Computed values

LiRuP (P4/nmm, #129) by anisotropic Eliashberg theory in PBEsol => superconducting temperature by anisotropic Eliashberg theory 0.0 K
Mg2Te3O8 (C2/c) by HSE06 (remark: without LO-TO splitting) => highest zone-center phonon 804 cm-1
Ca2CdSb2 (Cmc2_1, #36) by r2SCAN+rVV10 => calculated band gap 0.55 eV
KC2O3F3 (Cm, #8) by HSE06 => calculated least direct gap 7.91 eV